| formula | space group | functional | remark | E_form [eV atom⁻¹] |
|---|---|---|---|---|
| CoAu2AgIn | P3m1 | OFR2 | doubtful: it includes the strain energy of another functional's geometry | 0.13 |
| BePbN2 | I-42d, No. 122 | LDA | - | -0.16 |
| C26H26Br2N2S3 | P-1, No. 2 | r2SCAN+D3(BJ) | doubtful: it includes the strain energy of another functional's geometry | -0.06 |
| Hf2CS MAX phase | P63/mmc, No. 194 | PET-MAD-S 1.6 (machine-learned potential) | - | -1.53 |
| RbNaPb2Sb2 | P3m1 | r²SCAN | - | -0.38 |
| Co2Cu7 | P-31m, No. 162 | MACE-MPA-0 (machine-learned potential) | - | 0.09 |
| C8H4Cr2S8P2 | Cmce | r²SCAN | doubtful: it includes the strain energy of another functional's geometry | 0.40 |
| PtNi2CuGa4 | P4mm, No. 99 | vdW-DF-cx | doubtful: it includes the strain energy of another functional's geometry | -0.26 |
| Zr2MoSn2Se10 | P3m1, No. 156 | r2SCAN+rVV10 | - | -0.85 |
| Ru2NiAl2 | I4mm, No. 107 | LDA | doubtful: it includes the strain energy of another functional's geometry | -0.41 |
| SrPdO3 | P63/mmc, No. 194 | r²SCAN | - | -1.57 |
| In3Ga4P6As | R3m, No. 160 | HSE06 | - | -0.39 |
| SrCd2Sn2 | P21/m, No. 11 | PET-OMat-S (machine-learned potential) | - | -0.34 |
| SbCl5 | P63/mmc, No. 194 | MACE-MPA-0+D3(BJ) (machine-learned potential) | - | -0.89 |
| Zr2TiS2Se4 | P3m1, No. 156 | rMS-RPBEl | doubtful: it includes the strain energy of another functional's geometry | -1.28 |
| C6H6N2O2S | P-1, No. 2 | r2SCAN+D3(BJ) | - | -0.22 |